Calculated properties

Calculations on La2ScFeO6 (space group P4/mmm, tetragonal) with LDA yield an electronic DOS in a window of about ±0.2 eV centered on the Fermi energy of 0.361 states/eV per atom, a spin polarisation of the electronic states near the Fermi level of -78.60 % and a maximum spin magnetic moment on a single atom of 2.009 μ_B.